| Formula | Space group | System | Method | Electron mass by G0W0, in the lightest direction [mₑ] | Electron mass by G0W0, in the heaviest direction [mₑ] | Assured density-of-states mass of the electrons by G0W0 [mₑ] | Complexity factor of the electrons by G0W0 | Assured complexity factor of the electrons by G0W0 |
|---|---|---|---|---|---|---|---|---|
| Li5B3C11F2 | P3 | start: r²SCAN, carriers: electrons | G0W0@r2SCAN | 0.12 | 40.01 | 0.78 | 12.3 | 9.5 |
| HgGa4As4Te | P1 | start: r²SCAN, carriers: electrons | G0W0@r2SCAN | 0.05 | 0.06 | 0.05 | 0.9 | 0.9 |
| MgPo | R-3m | start: r²SCAN, carriers: electrons | G0W0@r2SCAN | 0.05 | 0.05 | 0.04 | 0.9 | 0.9 |
| LaTa3O9 | Pmmm | start: r²SCAN, carriers: electrons | G0W0@r2SCAN | 0.47 | 2.88 | 1.27 | 2.1 | 2.1 |